| formula | symmetry | case | method | remark | result | experiment |
|---|---|---|---|---|---|---|
| ZnIn₂Te₃Se | P1 | vacancy on the In sublattice (V_{In}), site 1a at 0.48 0.52 1.0, in the growth that favours it most | r2SCAN+rVV10 with HSE06 band edges | - | defect formation energy at the valence band maximum (q = -3) 4.98 eV | - |
| SrZr(PO4)2 | P-1 | Mn on Zr's site | r2SCAN with HSE06 band edges | further charges may be stable | FWHM at room temperature of the luminescence from electron capture by a centre of charge 0 0.89 eV | - |
| Cu₂CdSiSeS₃ | Cm | N replacing S (N_{S}), site 2a at 0.89 0 0.74 | HSE06 hybrid DFT | further charges may be stable | (0/-1) charge transition level above the VBM 0.67 eV; (0/-1) charge transition level below the CBM 1.42 eV | - |
| GaV2O5 | P-1 | (010) surface, ending in 2 O over 2 O and GaVO2 | r2SCAN meta-GGA | - | surface formation energy 1.1 J/m² | - |
| Ba₂GeS₄ | Pnma | (0 0 1) surface plane, top layer Ba, then 2 S, from the bulk band edges | r2SCAN+rVV10 | - | IP 4.8 eV | - |
| barium tetragermanate-type BaSi₄O₉ | P321 | H interstitial defect (Hᵢ) | r2SCAN with HSE06 band edges | - | (+1/-1) charge transition level above the VBM 4.19 eV; (+1/-1) charge transition level below the CBM 2.26 eV | - |
| wurtzite GaAs | P63mc | interstitial As, in the growth that favours it most | r2SCAN with HSE06 band edges | - | defect formation energy E^f for a mid-gap Fermi level 3.36 eV | - |
| rock-salt HfN | Fm3̄m | neutral vacancy on the Hf sublattice (V_{Hf}), Hf-rich | r2SCAN meta-GGA | - | formation energy of the unrelaxed defect 2.15 eV | - |
| TiO2(B) | C2/m | Ga on Ti's site, site 4i at 0.19 0 0.78, in the growth that favours it most | r2SCAN with HSE06 band edges | further charges may be stable | defect formation energy at the valence band maximum (q = 0) 1.88 eV; defect formation energy at the valence band maximum (q = -1) 2.97 eV | - |
| Hf₅Si₃N | P6₃/mcm | (112̄2) surface plane, top layer Si, then 2 Hf | r2SCAN meta-GGA | - | mean tensile surface stress (τ11 + τ22)/2 1.7 N/m | - |
| FeTi₂(PO₄)₃ | R3̄c | - | r2SCAN meta-GGA | - | shortest P–O bond length 1.52 Å; shortest Ti–O bond length 1.91 Å; shortest Fe–O bond length 2.18 Å | - |
| MgGeTeO₆ | P3̄1c | neutral vacancy on the O sublattice (V_{O}), O-rich | r2SCAN meta-GGA | - | defect formation energy 3.2 eV | - |
| GeMoO4 | I41md | - | r2SCAN meta-GGA | - | formation enthalpy -1.9 eV/atom | - |
| tuite (Ca₃(PO₄)₂) | - | - | r2SCAN meta-GGA | - | E above hull 15 meV per atom; E_coh per atom 5.87 eV/atom; crystallographic density Dx 3.48 g/cc | density 3.452 g/cm³ (γ (tuite structure), synthetic, X-ray density, powder X-ray diffraction); Ca3(PO4)2 (phase not stated): cohesive energy 7278 kJ/mol (298 K, enthalpy of atomisation at 298.15 K) |
| MoS2 | P63/mmc | Pd migration by the interstitial mechanism, bulk 2H, charge 0 | HSE06 hybrid DFT | - | ΔEm for migration in the (0 0 1) plane 0.60 eV | - |
| 3R-MoTe₂ | - | Te on the Mo site (Te_{Mo}) | r2SCAN+rVV10 with HSE06 band edges | further charges may be stable | (0/-1) charge transition level above the VBM 0.58 eV; (0/-1) charge transition level below the CBM 0.67 eV; (-1/-2) charge transition level above the VBM 1.08 eV; (-1/-2) charge transition level below the CBM 0.17 eV | - |